Task: estimate the r²SCAN result for CuGaO2, doped with 10^18.5 cm⁻³ Mg, grown at 1100 °C with anion share 0.65 and copper share 1 (remark: a lower limit).
Answer: log₁₀ of the solute saturation concentration in cm⁻³ 21.50